First-principles data

| formula | space group | system | theory | result |
|---|---|---|---|---|
| RbPaO3 | Pm-3m | (100) surface | r2SCAN+rVV10 | IP 4.3 eV |
| monoclinic Pd11Ag24I (palladium silver iodide) | #8 | - | r2SCAN | bulk modulus B 116 GPa |
| Sr15PdSn8O32 | Pm | - | r2SCAN | V/N 15 Å³ per atom |
| Ti2Pt2AlSb | I-42d | - | r2SCAN | V/N 19 Å³ per atom |
| triclinic Pb8Cr7SiO32 | #1 | - | r2SCAN | ΔE_f -1.8 eV per atom |
| orthorhombic FeCo2P3 (iron cobalt phosphide) | #62 | - | r2SCAN | modulus of rigidity 137 GPa; Young's modulus (Y) 339 GPa |
| Ta6NiRh | Pm-3 | (312) surface, no spin | r2SCAN | E_vac − E_F 3.9 eV |
| Ti2BiN | Cmcm | - | a learned potential, on a structure that the potential relaxed and DFT didn't | volume of the MLFF-optimized structure without DFT optimization 17.12 Å³ per atom; MLIP formation energy (MLIP-relaxed structure, no DFT relaxation) -1.013 eV per atom; MLP-predicted formation energy with respect to competing phases for a structure relaxed by the MLP only, without DFT 28 meV/atom |